{"formula": "Zr3ON", "sg": "#148", "case": "neutral v(N), N-rich growth conditions", "xc": "r2SCAN", "formation enthalpy [eV]": 3.66}
{"formula": "Nb29TaO31", "sg": "#75", "xc": "r2SCAN", "ΔE_f [eV atom⁻¹]": -2.21}
{"formula": "HfBa2O4", "sg": "#139", "xc": "r2SCAN+U", "bulk modulus B [GPa]": 120}
{"formula": "ErPdGa2", "sg": "Cmcm", "xc": "r2SCAN", "ΔE_f [eV atom⁻¹]": -0.86}